DFT results

- Pd<sub>2</sub>Mg<sub>3</sub>La in No. 191: r2SCAN mean Bader basin volume (La) 27.1 Å³, mean Bader basin volume (Mg) 8.9 Å³, mean Bader basin volume (Pd) 37.0 Å³